Simulation summary

- W2Pt [Fm-3m, #225], keeping the W2Ni lattice: r2SCAN+rVV10 density of states within about 0.2 eV of the Fermi level 0.864 states/eV per atom, mean Fermi velocity 5.680 10⁵ m/s
- CuCrO2 (cuprous chromite) [C2/m, #12], under biaxial strain of +1% in the (001) plane: PBEsol+U electron effective mass 0.87 m_e
- LaCrGe3 [P63/mmc, #194], under biaxial strain of +3% in the (10-10) plane: PET-OMat-S (machine-learned potential) energy relative to the unstrained cell 16.68 meV/atom, mean in-plane stress, positive in tension 4.418 GPa
- 1T-hafnium diselenide, +3% shear, axes [11-20] and [0001]: PET-OMat-S+D3(BJ) (machine-learned potential) energy relative to the unstrained cell 1.151 meV/atom, shear stress 0.497 GPa
- AgCu7O4 [C2/m, #12]: PBE0 calculated band gap 2.60 eV
- Janus PtSSe [P3m1, #156], P3m1-type order, 100% pairs of dissimilar atoms: PBE+D3(BJ) lattice constant a 3.678 Å, lattice constant c 23.53 Å, density 9.224 g/cm³, mean distance to the nearest neighbour 2.450 Å
- MnFeGe [P63/mmc, #194]: r²SCAN magnetic moment 1.56 μB/atom
- WSiC2 [P3m1, #156], P3m1-type order, 12% pairs of dissimilar atoms: PET-OMat-S (machine-learned potential) formation energy 0.17 eV/atom